Simulation summary

* CuGaSeS (space group No. 24): PET-MAD-S 1.6 (machine-learned potential) formation energy -0.65 eV/atom
* Mg6Al2N (space group Fm-3m): PET-OMAD-S (machine-learned potential) (remark: without LO-TO splitting) highest phonon wavenumber at q = 0 (without LO–TO splitting) 464 cm-1
* Fr₂PdH₆ (space group No. 225): RS-DDH calculated bandgap energy 5.81 eV
* MgZn₂SeTe₂ (space group No. 156), under uniaxial strain of +3.6% in the [0001] direction, other dimensions fixed: revTPSS calculated bandgap energy 0.63 eV